First-principles data

MN12-SX run on Ta₂BeNb₃ in R3̄m, rhombohedral finished: DOS within ~0.2 eV of EF = 0.645 states/eV per atom
HSE06 run on MgHgZnCdTe₄ in Cm, monoclinic finished: cell volume per atom = 33 Å³ per atom